1. SnCsTeS₂ (space group P1): PET-OMat-S (machine-learned potential) polycrystalline shear modulus in the Voigt-Reuss-Hill approximation 5.24 GPa, E_VRH 13.64 GPa, highest Γ-point phonon frequency of the simulation cell 424.7 cm-1, CsSnS₃–CsSnTe₃ mixing energy (P-1 endmembers as reference) 39.85 meV atom⁻¹, νH 0.302, polycrystalline P-wave velocity 2.211 km s⁻¹
2. Zn₄S₂SeTe (space group I-42m): DFT-r2SCAN static dielectric constant κ 9.6
3. Sr₂Ba₂AsSbBr₂ (space group P2/m): B1WC Sr₄AsSbBr₂–Ba₄AsSbBr₂ mixing energy (P2/m endmembers as reference) 17.03 meV atom⁻¹
4. HgSn₄SeTe₄ (space group R3m): SevenNet-0 (machine-learned potential) volume 31.3 Å^3/atom
5. TaHf₃O (space group Pm-3m): AM05 D(E) averaged from about 0.2 eV below to about 0.2 eV above EF 0.519 states/eV per atom
6. AlCu₂BS₄ (space group I-4): optB88-vdW volume 16.6 Å^3/atom
7. ZnAg₂SiS₂TeSe (space group Cm): DFT-PBEsol volume 23.0 Å^3/atom
8. Co₂NbZr₂ (space group Immm): OFR2 D(E) averaged from about 0.2 eV below to about 0.2 eV above EF 0.916 states/eV per atom
9. InZn₂Sc₃ (space group P4/mmm): r2SCAN+SOC E_f -0.47 eV per atom
10. PdCsCl₃ (space group C2/m): DFT (LDA) E_f -1.27 eV per atom
11. r-BN (space group R3m), +2% strain applied along the [11-20] axis: r2SCAN+rVV10 average transverse strain -0.211 %
12. Mg2Co3In (space group Cmmm): DFT-PBEsol magnetic moment 0.13 Bohr magnetons per atom
13. Sn₃Si₇ (space group Imm2): DFT-HSE06 E_f 0.14 eV per atom
14. AlAs (space group P4₂/mnm), -3.6% strain along [110], no Poisson relaxation: optPBE-vdW strain energy 9.478 meV atom⁻¹, uniaxial stress (+ tensile, − compressive) -3.365 GPa
15. InScSe₂ (space group P6₃/mmc), +2% (0001) biaxial strain, out-of-plane dimension fixed: evGW@r2SCAN calculated minimum direct band gap 2.593 eV
16. Zn₃CdSeTe₃ (space group R3m): DFT-PBEsol hole conductivity effective mass (directional harmonic mean) 0.178 m0, polycrystalline shear modulus in the Voigt-Reuss-Hill approximation 21.65 GPa, E_VRH 56.86 GPa, C11 84.95 GPa, C12 35.95 GPa